Compound	Space group	Case	Theory	Remark	Effective mass of electrons [m₀]	experimental value
Ca4ZnS5	R-3m	at the lattice parameters of Ca4ZnSe5	DFT-PBEsol	-	0.33	-
AlGaTeSSe	Pc	+2.25% [100]/[010] shear strain	GLLB-SC	-	1.03	-
C2Cl16Si6	P-1	pressurized to 3 GPa	DFT (LDA)	-	1.04	-
LaInHgS3	Cmcm	-0.5% uniaxial deformation along [100]	DFT (r2SCAN)	-	0.50	-
Nb2O5	C2/m	+2.25% [100]/[010] shear strain	DFT (r2SCAN)	-	0.76	unstrained Nb2O5 (phase not stated): electron mass 3 m_e (density-of-states)
Hg2Zn5S7	R3m	-	r²SCAN+rVV10	-	0.17	-
Ga2Al5P7	R3m	+1% uniaxial strain along [11-20]	DFT (r2SCAN)	-	0.35	-
CSe2	P4_2/mnm	-	r²SCAN+rVV10	doubtful	1.01	-
C18H8B2N4O4	P-1	pressurized to 3 GPa	r²SCAN+rVV10	doubtful: the k-points may have missed a band edge, or a crossing of bands	1.91	-
CuCaAlSe3	Cm	-	DFT-PBEsol	-	0.18	-
Cs2HgSe2	C2/m	-	hybrid DFT (HSE06)	-	0.38	-
C	C2/m	uniaxial ε_[100] = +1%, ε_⊥ = 0	DFT (r2SCAN)	-	0.43	unstrained C (diamond, Fd-3m): electron mass 0.386 m_e (single crystal, conductivity, time-resolved cyclotron resonance)
LiNGeO	R-3	-	DFT-PBEsol	-	0.80	-
Xe	Fm-3m	-	HISS	-	0.45	-
BN	Fmm2	+4.5% [100]/[010] shear strain	N12-SX	-	0.46	-
KRbCd2Rh2Cl12	C2	-	DFT (r2SCAN)	doubtful	5.41	-
O	Cmme	-	TASK	-	1.12	-
TlHgF3	Pm-3m	-	MS1	-	0.56	-
BiInSe3	R3m	-	SCAN+rVV10	doubtful	0.18	-
Pb2H7NS	Cc	-	hybrid DFT (HSE06)	-	0.34	-
ZrSHCl	R3m	-	r²SCAN+D3(BJ)	-	1.03	-
Mg2AgBr5	Cmcm	-	r²SCAN+D3(BJ)	-	0.36	-
RbTlSc2Te4	P-6m2	-	GAM	-	0.92	-
Kr	Fm-3m	pressurized to 6 GPa	HSE06+D3	-	0.36	Kr (solid, Fm-3m) at ambient pressure: electron mass 0.5 m_e (from Wannier series of methyl iodide impurity, impurity absorption spectra)
NiN4H6O4	C2/m	-	r²SCAN+rVV10	-	2.77	-
Ga7AlN8	Cm	pressurized to 4 GPa	mBJ	-	0.26	-
La2Zr2O7 pyrochlore	-	(001) biaxial strain, ε_∥ = +2%, ε_⊥ = 0	SCAN	-	1.01	-
C14H8N2Se3	Pca2_1	pressurized to 4 GPa	HSE06+D3	-	2.18	-
Ne	Fm-3m	at 4.5 GPa	DFT (LDA)	-	0.71	Ne (solid, Fm-3m) at ambient pressure: electron mass 0.5 m_e (from Wannier series of methyl iodide impurity, impurity absorption spectra)
CaSnBr4	C2/m	-	rev-vdW-DF2	-	0.56	-
GeO2	C2/m	-	r²SCAN+rVV10	-	0.54	-
HgS	I-4m2	-	HSE03	doubtful: the gap is so narrow that the bands may be inverted	0.02	HgS (β, F-43m): electron mass 0.028 m_e